{"compound": "β-gallium oxide", "space_group": "C2/m", "system": "strontium-on-gallium substitution (SrGa), octahedral Ga site, -1 charge state, free-carrier scattering neglected, defect concentration 1×10²⁰ cm⁻³", "method": "PBEsol (partly with r²SCAN force constants) + T-matrix and Boltzmann transport", "remark": "the same calculation in r2SCAN missed its lab check on dopants that give free carriers; the defect's scattering is probably a little low", "mean phonon-defect scattering rate from the force-constant change alone (1.5 THz) [ns⁻¹]": 7.6, "mean phonon-defect scattering rate from the force-constant change alone (2 THz) [ns⁻¹]": 88, "mean phonon-defect scattering rate from the force-constant change alone (3 THz) [ns⁻¹]": 77, "mean phonon-defect scattering rate from the force-constant change alone (4 THz) [ns⁻¹]": 85, "mean phonon-defect scattering rate from the force-constant change alone (6 THz) [ns⁻¹]": 67}
{"compound": "zinc-blende GaAs", "space_group": "F-43m", "system": "Hf on Ga's site, neutral, 1 unpaired electron, 1e20 defects/cm³", "method": "HSE06 (partly with r²SCAN force constants) + T-matrix and Boltzmann transport", "remark": "the same calculation in r2SCAN missed its lab check; leaves out scattering by the defect's spin or reorientation; from a small supercell, whose images affect the defect strongly; the force constants are rough", "mean phonon-defect scattering rate from the force-constant change alone (0.5 THz) [ns⁻¹]": 0.12, "mean phonon-defect scattering rate from the force-constant change alone (1 THz) [ns⁻¹]": 2.2, "mean phonon-defect scattering rate from the force-constant change alone (1.5 THz) [ns⁻¹]": 15, "mean phonon-defect scattering rate from the force-constant change alone (2 THz) [ns⁻¹]": 61, "mean phonon-defect scattering rate from the force-constant change alone (3 THz) [ns⁻¹]": 44, "mean phonon-defect scattering rate from the force-constant change alone (4 THz) [ns⁻¹]": 3.4}
{"compound": "rutile germanium dioxide", "system": "tungsten-on-germanium substitution (WGe), charge state +1, 1 unpaired electron, free-carrier scattering neglected, defect concentration 1 × 10²⁰ cm⁻³", "method": "PBEsol (partly with r²SCAN force constants) + T-matrix and Boltzmann transport", "remark": "the same calculation in r2SCAN missed its lab check on dopants that give free carriers; the defect's scattering is probably a little low; leaves out scattering by the defect's spin or reorientation", "mean phonon-defect scattering rate from the force-constant change alone (1.5 THz) [ns⁻¹]": 0.16, "mean phonon-defect scattering rate from the force-constant change alone (2 THz) [ns⁻¹]": 0.41, "mean phonon-defect scattering rate from the force-constant change alone (3 THz) [ns⁻¹]": 2.1, "mean phonon-defect scattering rate from the force-constant change alone (4 THz) [ns⁻¹]": 13, "mean phonon-defect scattering rate from the force-constant change alone (6 THz) [ns⁻¹]": 23, "mean phonon-defect scattering rate from the force-constant change alone (8 THz) [ns⁻¹]": 21}
{"compound": "indium gallium zinc oxide", "space_group": "R3m", "system": "lead-on-zinc substitution (PbZn), ordered model, q = +2, n_def = 1×10²⁰ cm⁻³, without phonon-carrier scattering", "method": "r²SCAN + T-matrix and Boltzmann transport", "remark": "this method missed its lab check on dopants that give free carriers; the defect's scattering is probably a little low; the real, disordered material conducts heat much less well", "mean phonon-defect scattering rate from the force-constant change alone (0.5 THz) [ns⁻¹]": 0.022, "mean phonon-defect scattering rate from the force-constant change alone (1 THz) [ns⁻¹]": 0.34, "mean phonon-defect scattering rate from the force-constant change alone (1.5 THz) [ns⁻¹]": 2.6, "mean phonon-defect scattering rate from the force-constant change alone (2 THz) [ns⁻¹]": 7.7, "mean phonon-defect scattering rate from the force-constant change alone (3 THz) [ns⁻¹]": 53, "mean phonon-defect scattering rate from the force-constant change alone (4 THz) [ns⁻¹]": 34}
{"compound": "indium nitride", "system": "carbon-on-nitrogen substitution (CN), 1 × 10²⁰ cm⁻³ neutral defects, each with 1 unpaired spin", "method": "r²SCAN + T-matrix and Boltzmann transport", "remark": "this method missed its lab check; leaves out scattering by the defect's spin or reorientation; rough, as its electronic state depends on the k-points; sensitive to a small gap between the defect's levels", "mean phonon-defect scattering rate from the force-constant change alone (0.5 THz) [ns⁻¹]": 0.13, "mean phonon-defect scattering rate from the force-constant change alone (1 THz) [ns⁻¹]": 2.3, "mean phonon-defect scattering rate from the force-constant change alone (1.5 THz) [ns⁻¹]": 16, "mean phonon-defect scattering rate from the force-constant change alone (2 THz) [ns⁻¹]": 50, "mean phonon-defect scattering rate from the force-constant change alone (3 THz) [ns⁻¹]": 25, "mean phonon-defect scattering rate from the force-constant change alone (4 THz) [ns⁻¹]": 19}
{"compound": "m-zirconia", "system": "silicon-on-zirconium substitution (SiZr), 1×10²⁰ cm⁻³ neutral defects, Si displaced from the lattice site after relaxation", "method": "HSE06 (partly with r²SCAN force constants) + T-matrix and Boltzmann transport", "remark": "the same calculation in r2SCAN missed its lab check; the host's anharmonic force constants fit less well than usual", "mean phonon-defect scattering rate from the force-constant change alone (1.5 THz) [ns⁻¹]": 4.6, "mean phonon-defect scattering rate from the force-constant change alone (2 THz) [ns⁻¹]": 19, "mean phonon-defect scattering rate from the force-constant change alone (3 THz) [ns⁻¹]": 160, "mean phonon-defect scattering rate from the force-constant change alone (4 THz) [ns⁻¹]": 150, "mean phonon-defect scattering rate from the force-constant change alone (6 THz) [ns⁻¹]": 170, "mean phonon-defect scattering rate from the force-constant change alone (8 THz) [ns⁻¹]": 190}
{"compound": "alpha-Al2O3", "space_group": "R-3c", "system": "As on O's site, neutral, 1 unpaired electron, 1e20 defects/cm³", "method": "HSE06 (partly with r²SCAN force constants) + T-matrix and Boltzmann transport", "remark": "the same calculation in r2SCAN missed its lab check; leaves out scattering by the defect's spin or reorientation", "mean phonon-defect scattering rate from the force-constant change alone (2 THz) [ns⁻¹]": 2.6, "mean phonon-defect scattering rate from the force-constant change alone (3 THz) [ns⁻¹]": 19, "mean phonon-defect scattering rate from the force-constant change alone (4 THz) [ns⁻¹]": 160, "mean phonon-defect scattering rate from the force-constant change alone (6 THz) [ns⁻¹]": 230, "mean phonon-defect scattering rate from the force-constant change alone (8 THz) [ns⁻¹]": 190, "mean phonon-defect scattering rate from the force-constant change alone (12 THz) [ns⁻¹]": 220}
{"compound": "beta-Si3N4", "space_group": "P63/m", "system": "S on N's site, 2c (on the threefold axis) N site, charge -1, no free-carrier scattering, 1e20 defects/cm³", "method": "PBEsol (partly with r²SCAN force constants) + T-matrix and Boltzmann transport", "remark": "the same calculation in r2SCAN missed its lab check on dopants that give free carriers; the defect's scattering is probably a little low; this method makes the pure crystal's conductivity far too high", "mean phonon-defect scattering rate from the force-constant change alone (2 THz) [ns⁻¹]": 0.77, "mean phonon-defect scattering rate from the force-constant change alone (3 THz) [ns⁻¹]": 8.3, "mean phonon-defect scattering rate from the force-constant change alone (4 THz) [ns⁻¹]": 10, "mean phonon-defect scattering rate from the force-constant change alone (6 THz) [ns⁻¹]": 140, "mean phonon-defect scattering rate from the force-constant change alone (8 THz) [ns⁻¹]": 140, "mean phonon-defect scattering rate from the force-constant change alone (12 THz) [ns⁻¹]": 130}
{"compound": "C", "space_group": "Fd-3m", "system": "Gd on C's site, neutral, 1 unpaired electron, 1e20 defects/cm³", "method": "r²SCAN + T-matrix and Boltzmann transport", "remark": "this method missed its lab check; leaves out scattering by the defect's spin or reorientation; the force constants are rough; its structure depends on the supercell's size", "mean phonon-defect scattering rate from the force-constant change alone (4 THz) [ns⁻¹]": 17, "mean phonon-defect scattering rate from the force-constant change alone (6 THz) [ns⁻¹]": 610, "mean phonon-defect scattering rate from the force-constant change alone (8 THz) [ns⁻¹]": 270, "mean phonon-defect scattering rate from the force-constant change alone (12 THz) [ns⁻¹]": 230, "mean phonon-defect scattering rate from the force-constant change alone (16 THz) [ns⁻¹]": 190, "mean phonon-defect scattering rate from the force-constant change alone (24 THz) [ns⁻¹]": 150}